Relaxed structures from a DFT study of Mg on Ga's site next to Si on Ga's site in GaN (P63mc)

They can include metastable forms, forms that only their symmetry keeps from distorting, and reference structures, such as a clean host or a free molecule. Many lattices were held, and may come from another functional. Learned potentials proposed many of the starting structures, and made any amorphous part.

A supercell with the defect (34 Ga, 1 Mg, 36 N and 1 Si atoms), relaxed in r2SCAN:
72
Lattice="-7.9599 2.7574 5.1846 7.9599 -2.7574 5.1846 4.7759 8.2721 5.1846" pbc="T T T"
N -0.011 1.832 1.955
Ga -1.602 0.919 2.601
Ga 1.604 0.939 2.571
N 6.349 -1.84 4.543
N 1.582 0.914 4.531
N -3.116 3.642 4.514
N 0.025 3.673 4.547
N -1.618 0.905 4.553
N 4.78 0.916 4.564
N 3.202 3.701 4.559
Ga 4.76 -0.921 5.183
Ga -0.01 1.834 5.181
Ga 3.18 1.843 5.185
Ga 6.383 1.819 5.183
Ga -3.195 1.87 5.185
Ga -1.59 4.576 5.178
Ga 1.6 4.599 5.19
Ga 4.8 4.58 5.194
Ga 3.197 7.364 5.19
N 6.359 7.352 6.967
N 4.758 -0.935 7.142
N -3.188 1.839 7.135
N 0.002 1.829 7.143
N 6.376 1.837 7.13
N -1.588 4.588 7.141
N 1.587 4.606 7.136
N 4.788 4.591 7.133
N 7.959 4.597 7.138
N -0.001 7.368 7.143
N 3.186 7.351 7.135
N 3.169 1.833 7.157
N -4.776 4.597 7.202
Ga 7.96 6.438 7.745
Ga -1.597 0.921 7.774
Ga 1.583 0.894 7.789
Ga 4.786 0.916 7.786
Ga 7.965 0.919 7.778
Ga -3.197 3.69 7.784
Ga 0.005 3.673 7.776
Ga 3.18 3.69 7.794
Ga 6.371 3.667 7.787
Ga 9.556 3.674 7.776
Ga -4.775 6.422 7.777
Ga -1.591 6.427 7.764
Ga 1.588 6.438 7.78
Ga 4.773 6.427 7.754
Ga -0.022 9.203 7.778
N 0.02 3.645 9.731
N 6.378 3.675 9.739
N 9.576 3.685 9.731
N 3.176 3.755 9.709
N -1.582 6.421 9.721
N 4.789 6.447 9.701
N 7.946 6.44 9.696
N 1.566 6.476 9.734
N 1.512 0.717 9.756
N -3.061 9.238 9.783
N -0.151 9.272 9.781
Ga -0.006 1.803 10.374
Mg 3.178 1.827 10.351
Ga 1.601 4.608 10.365
Ga 4.765 4.596 10.358
Ga 7.964 4.602 10.363
Ga 3.188 7.345 10.368
Ga -0.027 7.365 10.378
Ga 6.365 7.358 10.355
Si -1.617 10.114 10.357
N 1.592 4.601 12.324
N 4.779 4.606 12.33
N 3.198 7.345 12.334
N 6.364 7.347 12.297
Ga 4.794 6.435 12.961

A supercell with the defect (34 Ga, 1 Mg, 36 N and 1 Si atoms), relaxed in HSE06:
72
Lattice="-7.9599 2.7574 5.1846 7.9599 -2.7574 5.1846 4.7759 8.2721 5.1846" pbc="T T T"
N -0.011 1.832 1.955
Ga -1.602 0.919 2.6
Ga 1.603 0.94 2.57
N 6.349 -1.841 4.544
N 1.583 0.914 4.532
N -3.111 3.639 4.513
N 0.026 3.673 4.547
N -1.617 0.905 4.554
N 4.781 0.915 4.566
N 3.203 3.702 4.561
Ga 4.76 -0.921 5.183
Ga -0.009 1.834 5.18
Ga 3.181 1.843 5.184
Ga 6.383 1.818 5.184
Ga -3.193 1.871 5.185
Ga -1.589 4.577 5.178
Ga 1.601 4.599 5.19
Ga 4.801 4.58 5.195
Ga 3.195 7.366 5.19
N 6.359 7.351 6.968
N 4.758 -0.935 7.142
N -3.187 1.839 7.136
N 0.002 1.829 7.143
N 6.377 1.838 7.131
N -1.588 4.589 7.142
N 1.586 4.606 7.137
N 4.788 4.591 7.134
N 7.96 4.597 7.139
N -0.001 7.368 7.144
N 3.185 7.352 7.135
N 3.169 1.833 7.158
N -4.776 4.597 7.211
Ga 7.962 6.436 7.744
Ga -1.596 0.921 7.774
Ga 1.583 0.892 7.786
Ga 4.787 0.916 7.785
Ga 7.965 0.92 7.778
Ga -3.196 3.69 7.785
Ga 0.005 3.672 7.775
Ga 3.18 3.689 7.793
Ga 6.371 3.667 7.786
Ga 9.557 3.673 7.775
Ga -4.775 6.423 7.778
Ga -1.592 6.427 7.765
Ga 1.587 6.438 7.779
Ga 4.771 6.426 7.752
Ga -0.023 9.203 7.775
N 0.02 3.645 9.732
N 6.378 3.676 9.738
N 9.576 3.685 9.732
N 3.176 3.76 9.707
N -1.583 6.422 9.723
N 4.789 6.449 9.701
N 7.946 6.44 9.696
N 1.566 6.476 9.735
N 1.509 0.716 9.754
N -3.063 9.237 9.783
N -0.15 9.271 9.781
Ga -0.008 1.802 10.373
Mg 3.181 1.827 10.353
Ga 1.602 4.608 10.364
Ga 4.765 4.597 10.356
Ga 7.963 4.602 10.362
Ga 3.187 7.346 10.367
Ga -0.027 7.363 10.378
Ga 6.364 7.358 10.353
Si -1.618 10.113 10.356
N 1.592 4.6 12.325
N 4.779 4.606 12.331
N 3.198 7.345 12.334
N 6.364 7.346 12.297
Ga 4.794 6.435 12.958

A supercell with the defect (34 Ga, 1 Mg, 36 N and 1 Si atoms), relaxed in PBEsol:
72
Lattice="-7.9599 2.7574 5.1846 7.9599 -2.7574 5.1846 4.7759 8.2721 5.1846" pbc="T T T"
N -0.011 1.832 1.955
Ga -1.601 0.919 2.601
Ga 1.603 0.94 2.574
N 6.348 -1.841 4.543
N 1.582 0.915 4.533
N -3.109 3.638 4.511
N 0.026 3.673 4.546
N -1.616 0.904 4.553
N 4.781 0.915 4.565
N 3.202 3.701 4.561
Ga 4.76 -0.922 5.183
Ga -0.01 1.834 5.181
Ga 3.18 1.843 5.185
Ga 6.383 1.819 5.184
Ga -3.192 1.868 5.185
Ga -1.588 4.576 5.179
Ga 1.601 4.598 5.19
Ga 4.8 4.578 5.195
Ga 3.194 7.364 5.19
N 6.359 7.352 6.975
N 4.759 -0.935 7.141
N -3.187 1.839 7.135
N 0.001 1.829 7.142
N 6.377 1.838 7.13
N -1.588 4.588 7.141
N 1.586 4.606 7.136
N 4.788 4.591 7.133
N 7.959 4.597 7.138
N -0.001 7.367 7.143
N 3.185 7.351 7.135
N 3.17 1.833 7.158
N -4.776 4.597 7.209
Ga 7.961 6.437 7.747
Ga -1.597 0.921 7.774
Ga 1.582 0.894 7.786
Ga 4.788 0.915 7.784
Ga 7.965 0.92 7.779
Ga -3.196 3.69 7.786
Ga 0.005 3.673 7.776
Ga 3.181 3.691 7.793
Ga 6.371 3.667 7.787
Ga 9.557 3.673 7.776
Ga -4.775 6.423 7.779
Ga -1.592 6.427 7.765
Ga 1.588 6.438 7.78
Ga 4.772 6.426 7.755
Ga -0.022 9.203 7.776
N 0.02 3.646 9.731
N 6.378 3.675 9.738
N 9.575 3.684 9.731
N 3.176 3.763 9.706
N -1.582 6.421 9.721
N 4.79 6.448 9.701
N 7.946 6.44 9.697
N 1.566 6.476 9.734
N 1.506 0.723 9.75
N -3.069 9.233 9.78
N -0.144 9.269 9.778
Ga -0.009 1.805 10.374
Mg 3.179 1.829 10.351
Ga 1.601 4.609 10.365
Ga 4.766 4.597 10.358
Ga 7.963 4.602 10.363
Ga 3.188 7.344 10.368
Ga -0.026 7.363 10.378
Ga 6.365 7.358 10.355
Si -1.618 10.113 10.356
N 1.593 4.6 12.324
N 4.778 4.605 12.33
N 3.198 7.345 12.333
N 6.364 7.346 12.298
Ga 4.793 6.435 12.96

A supercell with the defect (34 Ga, 1 Mg, 36 N and 1 Si atoms), relaxed in RPBE:
72
Lattice="-7.9599 2.7574 5.1846 7.9599 -2.7574 5.1846 4.7759 8.2721 5.1846" pbc="T T T"
N -0.011 1.832 1.955
Ga -1.602 0.919 2.601
Ga 1.605 0.938 2.569
N 6.35 -1.839 4.543
N 1.582 0.914 4.53
N -3.122 3.646 4.515
N 0.024 3.673 4.547
N -1.619 0.905 4.554
N 4.78 0.916 4.564
N 3.203 3.702 4.558
Ga 4.76 -0.921 5.183
Ga -0.011 1.833 5.18
Ga 3.179 1.844 5.185
Ga 6.384 1.818 5.183
Ga -3.197 1.871 5.184
Ga -1.592 4.576 5.179
Ga 1.6 4.598 5.19
Ga 4.801 4.58 5.194
Ga 3.198 7.364 5.189
N 6.359 7.352 6.967
N 4.758 -0.934 7.142
N -3.188 1.84 7.135
N 0.003 1.828 7.142
N 6.376 1.838 7.129
N -1.588 4.588 7.141
N 1.587 4.605 7.136
N 4.788 4.59 7.134
N 7.96 4.597 7.139
N 0 7.369 7.144
N 3.186 7.351 7.135
N 3.169 1.834 7.157
N -4.776 4.597 7.194
Ga 7.959 6.438 7.745
Ga -1.597 0.921 7.774
Ga 1.584 0.895 7.79
Ga 4.786 0.917 7.785
Ga 7.965 0.919 7.779
Ga -3.198 3.691 7.783
Ga 0.005 3.673 7.775
Ga 3.181 3.689 7.795
Ga 6.371 3.667 7.788
Ga 9.557 3.674 7.776
Ga -4.776 6.421 7.775
Ga -1.591 6.427 7.764
Ga 1.589 6.438 7.781
Ga 4.774 6.427 7.754
Ga -0.022 9.203 7.78
N 0.021 3.645 9.731
N 3.175 3.747 9.712
N 6.378 3.675 9.74
N 9.577 3.685 9.732
N -1.581 6.421 9.72
N 4.789 6.446 9.701
N 7.946 6.44 9.695
N 1.566 6.476 9.735
N 1.518 0.721 9.758
N -3.061 9.237 9.784
N -0.15 9.272 9.782
Mg 3.175 1.826 10.35
Ga -0.004 1.803 10.373
Ga 1.602 4.608 10.365
Ga 4.764 4.594 10.359
Ga 7.965 4.602 10.364
Ga 3.189 7.344 10.369
Ga -0.026 7.365 10.378
Ga 6.365 7.358 10.355
Si -1.616 10.114 10.357
N 1.592 4.6 12.324
N 4.778 4.606 12.331
N 3.199 7.345 12.334
N 6.365 7.348 12.298
Ga 4.795 6.435 12.963
